DFT results

## SnAuLa (space group P6_3/mmc)
r2SCAN results
interband ε2 (0.5 eV): 11
interband ε2 (0.75 eV): 25
interband ε2 (1 eV): 47
interband ε2 (1.25 eV): 31
interband ε2 (1.5 eV): 29
interband ε2 (2 eV): 14